DFT results

An In atom (bonded to 4 O; to 5 O without the defect; 2.41 Å from the defect) at an O vacancy holding two H (charge +2; as one H on metal and a hydroxyl; the missing O was bonded to 2 In and 1 Ga; nearest metals Ga at 1.9 Å, In at 2.3 Å, In at 2.4 Å, In at 3.4 Å and Ga at 3.5 Å) in amorphous oxide of In and Ga in the atomic ratio 1:2 was studied in HSE06 on r2SCAN geometries (remark: such values missed their lab check, which had only other elements; a learned potential made the glass; includes a lasting rearrangement of the glass), where its quadrupole coupling C_Q of ¹¹⁵In equals 459 MHz. An In atom (bonded to 5 O and 1 H; to 5 O without the defect; 2.23 Å from the defect) at interstitial H (charge -1; as H on metal; nearest metals In at 1.8 Å, In at 2.2 Å, In at 2.5 Å, Ga at 3.0 Å and Ga at 3.2 Å) in amorphous oxide of In and Ga in the atomic ratio 1:1 was studied in LAK on r2SCAN geometries (remark: such values missed their lab check, which had only other elements; a learned potential made the glass; usually not the lowest form at this charge), where its quadrupole coupling C_Q of ¹¹⁵In equals 265 MHz. An In atom (bonded to 5 O; 2.64 Å from the defect) at an O vacancy (charge +2; the missing O was bonded to 4 In; nearest metals In at 2.4 Å, In at 2.4 Å, In at 2.6 Å, In at 2.7 Å and Ga at 3.3 Å) in amorphous In-Ga-Zn oxide (In:Ga:Zn = 3:2:1) was studied in HSE06 on r2SCAN geometries (remark: such values missed their lab check, which had only other elements; a learned potential made the glass; includes a lasting rearrangement of the glass), where its quadrupole coupling C_Q of ¹¹⁵In equals 248 MHz. Within HSE06 on r2SCAN geometries, an In atom (bonded to 5 O at 2.08 to 2.27 Å) in amorphous multicomponent oxide with In, Ga and Zn cations in a mole ratio of 1:4:1 (pristine, quenched model 5) (remark: such values missed their lab check, which had only other elements; a learned potential made the glass; the sign means little, as η is near 1) is found to have a quadrupole coupling C_Q of ¹¹⁵In of -172 MHz. An In atom (bonded to 6 O; 3.50 Å from the defect) at an O vacancy with one H 3.2 Å away (charge -1; as H on metal; the missing O was bonded to 2 In, 1 Ga and 1 Zn; the metals nearest to the vacant site are Ga at 1.5 Å, In at 1.9 Å, In at 2.1 Å, Ga at 3.7 Å and In at 3.8 Å) in amorphous multicomponent oxide with In, Ga and Zn cations in a mole ratio of 4:1:1 was studied in HSE06 on r2SCAN geometries (remark: such values missed their lab check, which had only other elements; a learned potential made the glass; it may ionize in a larger cell; metals trap two of the electrons, and in HSE06 such forms are almost never as stable as charge +1; includes a lasting rearrangement of the glass), where its quadrupole coupling C_Q of ¹¹⁵In equals -174 MHz. Within HSE06 on r2SCAN geometries, an In atom (bonded to 6 O; 3.77 Å from the defect) at an O vacancy (charge 0; the missing O was bonded to 1 In and 3 Zn; nearest metals In at 1.8 Å, Zn at 1.9 Å, Zn at 2.1 Å, Zn at 2.7 Å and Zn at 3.7 Å) in amorphous multicomponent oxide with In, Ga and Zn cations in a mole ratio of 5:1:6 (remark: such values missed their lab check, which had only other elements; a learned potential made the glass) is found to have a quadrupole coupling C_Q of ¹¹⁵In of -214 MHz. Within r²SCAN, an In atom (with a share of the trapped electrons; neighbours O at 2.10, 2.15, 2.21 and 2.58 Å; H at 2.30 Å; nearest metal In at 2.87 Å; 1.75 Å from the defect) at an O vacancy holding one H (charge -1; as H on metal; the missing O was bonded to 3 In; nearest metals In at 1.8 Å, In at 2.1 Å, In at 2.7 Å, In at 3.5 Å and In at 3.6 Å) in amorphous In-Zn oxide (In:Zn = 2:1) (remark: such values missed their lab check, which had only other elements; a learned potential made the glass; it may ionize in a larger cell; metals trap two of the electrons, and in HSE06 such forms are almost never as stable as charge +1) is found to have a quadrupole coupling C_Q of ¹¹⁵In of -208 MHz and a field-gradient asymmetry η of 0.59. Within r²SCAN, an In atom (bonded to 6 O; 3.57 Å from the defect) at interstitial H (charge +1; as a hydroxyl; nearest metals Ga at 2.5 Å, In at 2.6 Å, Ga at 2.7 Å, In at 2.9 Å and Ga at 2.9 Å) in amorphous multicomponent oxide with In, Ga and Zn cations in a mole ratio of 2:3:1 (remark: such values missed their lab check, which had only other elements; a learned potential made the glass; the sign means little, as η is near 1) is found to have a quadrupole coupling C_Q of ¹¹⁵In of -159 MHz and a field-gradient asymmetry η of 0.96. Within HSE06 on r2SCAN geometries, an In atom (bonded to 5 O; 2.64 Å from the defect) at interstitial H (charge +1; as a hydroxyl; nearest metals In at 2.6 Å, In at 2.8 Å, In at 2.8 Å, Ga at 3.3 Å and In at 3.6 Å) in amorphous oxide of In and Ga in the atomic ratio 2:1 (remark: such values missed their lab check, which had only other elements; a learned potential made the glass) is found to have a quadrupole coupling C_Q of ¹¹⁵In of 234 MHz. Within HSE06 on r2SCAN geometries, an In atom (bonded to 5 O at 2.04 to 2.18 Å) in amorphous In-Zn oxide (In:Zn = 5:1) (defect-free, quenched sample 5) (remark: such values missed their lab check, which had only other elements; a learned potential made the glass) is found to have a quadrupole coupling C_Q of ¹¹⁵In of 175 MHz. An In atom (bonded to 6 O at 2.04 to 2.64 Å) in amorphous oxide of In and Ga in the atomic ratio 3:1 (pristine, quenched model 6) was studied in r²SCAN (remark: such values missed their lab check, which had only other elements; a learned potential made the glass), where its quadrupole coupling C_Q of ¹¹⁵In equals 227 MHz and its field-gradient asymmetry η equals 0.42. An In atom (bonded to 5 O at 2.05 to 2.27 Å) in amorphous In-Zn oxide (In:Zn = 1:1) (defect-free, quenched sample 6) was studied in HSE06 on r2SCAN geometries (remark: such values missed their lab check, which had only other elements; a learned potential made the glass), where its quadrupole coupling C_Q of ¹¹⁵In equals -323 MHz. An In atom (bonded to 5 O and 1 H; to 6 O without the defect; 1.92 Å from the defect) at an O vacancy holding one H (charge +1; as H on metal; the missing O was bonded to 4 In; nearest metals In at 2.0 Å, In at 2.1 Å, In at 2.2 Å, In at 2.9 Å and In at 3.5 Å) in a-In2O3 was studied in HSE06 on r2SCAN geometries (remark: such values missed their lab check, which had only other elements; a learned potential made the glass), where its quadrupole coupling C_Q of ¹¹⁵In equals -99 MHz. Within r²SCAN, an In atom (bonded to 5 O; 3.80 Å from the defect) at an O vacancy holding one H (charge -1; as H on metal; the missing O was bonded to 1 In and 3 Zn; nearest metals In at 1.6 Å, Zn at 2.0 Å, Zn at 2.0 Å, Zn at 2.2 Å and Zn at 3.1 Å) in amorphous In-Ga-Zn oxide (In:Ga:Zn = 2:1:3) (remark: such values missed their lab check, which had only other elements; a learned potential made the glass; it may ionize in a larger cell; metals trap two of the electrons, and in HSE06 such forms are almost never as stable as charge +1) is found to have a quadrupole coupling C_Q of ¹¹⁵In of -225 MHz and a field-gradient asymmetry η of 0.69. Within r²SCAN, an In atom (bonded to 6 O; 3.49 Å from the defect) at interstitial H (charge -1; as H on metal; nearest metals In at 1.8 Å, Zn at 2.7 Å, In at 2.9 Å, In at 3.3 Å and Ga at 3.3 Å) in amorphous multicomponent oxide with In, Ga and Zn cations in a mole ratio of 10:1:1 (remark: such values missed their lab check, which had only other elements; a learned potential made the glass; the structure isn't a minimum in HSE06; usually not the lowest form at this charge) is found to have a quadrupole coupling C_Q of ¹¹⁵In of -395 MHz and a field-gradient asymmetry η of 0.37. Within HSE06 on r2SCAN geometries, an In atom (neighbours O at 2.06, 2.06, 2.19 and 2.22 Å; H at 1.85 and 2.37 Å; nearest metal In at 3.12 Å; 1.85 Å from the defect) at an O vacancy holding two H (charge 0; as two H on metals; the missing O was bonded to 1 In, 1 Ga and 1 Zn; nearest metals Ga at 1.7 Å, Zn at 2.1 Å, In at 2.2 Å, Zn at 3.4 Å and Ga at 3.5 Å) in amorphous multicomponent oxide with In, Ga and Zn cations in a mole ratio of 2:1:2 (remark: such values missed their lab check, which had only other elements; a learned potential made the glass) is found to have a quadrupole coupling C_Q of ¹¹⁵In of 407 MHz and a field-gradient asymmetry η of 0.47.